Calculated properties

At the r2SCAN level, a Ga atom (bonded to 5 O; 1.98 Å from the defect) at an O vacancy (charge +2; the missing O was bonded to 1 In, 1 Ga and 2 Zn; nearest metals Ga at 2.0 Å, Zn at 2.1 Å, Zn at 2.2 Å, In at 2.4 Å and Ga at 3.5 Å) in InGaZnO4 (amorphous) (remark: such values missed their lab check; a learned potential made the glass) shows a ⁷¹Ga quadrupole coupling C_Q (eQV_zz/h) of -11.3 MHz and an asymmetry parameter of the nuclear quadrupole interaction of 0.88.